Computed values

| Formula | Case | Theory | Remark | net atomic charge on the attacked W (Bader) [e] | q_Bader(leaving O) [e] | AIM charge on the fluorine atom from the reactant molecule [e] | Bader charge of the transferred hydrogen [e] |
|---|---|---|---|---|---|---|---|
| amorphous WO3 network | reaction W-O + HF → W-F + H-O of one molecule with one W-O bond, in the product state after cleavage of one typical W–O bond (length 1.93 Å, W–O–W angle 109°, W center bound to 6 O, departing O to 2 W) | r2SCAN+rVV10 | a learned potential made the glass; its cells are open ones, with large voids; the attacked bond doesn't fully break | 3.15 | -1.22 | -0.59 | 0.69 |